With PBEsol on r2SCAN+rVV10 geometries, we obtain for a vacancy of oxygen at the 180-degree domain wall on (100) in polar orthorhombic (Pca21) ZrO₂ (tetragonal sense reversed at the wall, polar layers in step, q = 0, defect at (0.25, 0.25, 0.25) of the non-polar parent cell, 4-fold O, 51 Å²/defect of wall, moving wall with O passing the cation plane) (remark: not checked against measurements) an energy barrier for the domain wall to step through the defect in the easier direction of 0.061 eV, a domain-wall step barrier through the defect, harder direction of 0.177 eV, an E_a for domain-wall motion past the defect (overall, easy direction) of 0.204 eV, an overall migration barrier of the domain wall past the defect in the harder direction of 0.208 eV and an E_b of the pristine domain wall (same wall area) of 0.086 eV.
Calculations on sodium substituting for zinc at the 180-degree domain wall on (213̄0) in wurtzite ZnO (IDB* inversion domain boundary, kinks every 2½ unit cells, wall step by motion of these kinks, defect charge -1, 1 defect per 89 Å² of wall) with PBEsol on r2SCAN+rVV10 geometries (remark: not checked against measurements; uncorrected for its images' field, which can attract the wall) yield an energy barrier for the domain wall to step through the defect in the easier direction of 0.403 eV, a domain-wall step barrier through the defect, harder direction of 0.407 eV, an E_a for domain-wall motion past the defect (overall, easy direction) of 0.611 eV and an overall migration barrier of the domain wall past the defect in the harder direction of 0.658 eV.
Calculations on Mg substituting for Hf at the 180° domain wall on (010) in ferroelectric orthorhombic (Pca2_1) HfO₂ (tetragonal mode preserved across the wall, polar layers in registry, charge state -2, defect at (0, 0, 0) in the nonpolar parent cell, one defect per 53 Å² of wall, wall motion with O remaining inside its cation tetrahedron) with r2SCAN on r2SCAN+rVV10 geometries (remark: not checked against measurements; uncorrected for its images' field, which can attract the wall) yield an energy barrier for the domain wall to step through the defect in the easier direction of 0.161 eV, a domain-wall step barrier through the defect, harder direction of 0.344 eV, an E_a for domain-wall motion past the defect (overall, easy direction) of 0.440 eV and an overall migration barrier of the domain wall past the defect in the harder direction of 0.453 eV.